Computed values

When neutral Vac_Sn (next to 3 Ge and 1 Sn) in Sn3Ge3Si10 (#8) (vs. pure elements, 32 atoms/cell) is calculated with SevenNet-l3i5 (machine-learned potential), the defect formation enthalpy ΔH_f is 1.15 eV.
When Ru2IrCo4 (#160) is calculated with DFT-PBEsol, the magnetic moment is 0.83 μB/atom.
We ran DFT-PBEsol on a (11-20) film of Ca2SF2 (about 10 Å thick (on the ordered crystal's own axes), with Pb for the outermost Ca) and found that its average nearest-neighbor distance ⟨d_NN⟩ is 2.374 Å, its distance between the outermost atomic planes is 8.014 Å and its separation between a replacement atom and the closest atom in the rest of the thin film is 2.371 Å.
When In3Ga2P5 (#8) is calculated with DFT-HSE06, the theoretical largest eigenvalue gap in the neighborhood of the Fermi level is 1.749 eV and the theoretical E_LUMO − E_HOMO is 1.749 eV.
We ran r2SCAN+rVV10+SOC on Pd2AgCu3 (#123) and found that its atomic volume is 13.4 Å³/atom.
When neutral Vac_Se (next to 2 Hf and 1 Sn) in a sheet of HfSn2S2Se4 (27 atoms per supercell) is calculated with optB88-vdW (remark: doubtful), the ionization energy is 6.01 eV.
We ran DFT-PBEsol on a neutral Co vacancy in a sheet of CoCl3 (32-atom cell) (remark: doubtful) and found that its theoretical largest eigenvalue gap in the neighborhood of the Fermi level is 0.731 eV.
When Sc4Pt2AuAg(11-20) (#166) (7.0 Å slab) is calculated with DFT-r2SCAN, the average nearest-neighbor distance ⟨d_NN⟩ is 2.780 Å, the film thickness (nucleus to nucleus) is 4.739 Å and the separation of the closest pair of atoms is 2.637 Å.
We ran DFT-HSE06 on Sr2RuGa3 (P63/mmc) and found that its theoretical energy gap is 0.00 eV.
We ran DFT-r2SCAN on Y6P5As(0 1 0) (#12) (6.0 Å slab) and found that its theoretical energy gap is 0.00 eV.
When neutral Vac_N in Mg4In2N (#141) (28 atoms per supercell) is calculated with DFT-r2SCAN, the density of states within about 0.4 eV of the Fermi energy is 0.229 states/eV per atom.
When K2SCl4Br2(1 0 1) (#87) (17.0 Å slab) is calculated with DFT-HSE06, the average nearest-neighbor distance ⟨d_NN⟩ is 2.548 Å, the film thickness (nucleus to nucleus) is 14.68 Å and the separation of the closest pair of atoms is 2.249 Å.
We ran DFT-HSE06 on neutral Va_Pt (next to 2 Pd, 8 Pt and 2 V) in VPt6Pd (#123) (32 atoms per supercell) and found that its density of states within about 0.4 eV of the Fermi energy is 0.646 states/eV per atom.
When a neutral Zn vacancy (site 1 of 4) in Mg3RhZn8 (Cm) (36-atom cell) is calculated with DFT-r2SCAN, the average outward displacement of the defect's nearest neighbors is -0.300 Å and the maximum host-atom displacement is 0.434 Å.
We ran DFT-HSE06 on V5MoMn4(1 0 1) (#123) (11.3 Å slab) and found that its density of states within about 0.2 eV of the Fermi energy is 0.442 states/eV per atom.
We ran DFT-r2SCAN on In2Ga2STe5(0 1 0) (#8) (6.2 Å slab) (remark: doubtful: the cells may differ in a second way, such as a distortion that only some of them made, so their differences needn't come from the stated change) and found that its electron affinity is 3.99 eV.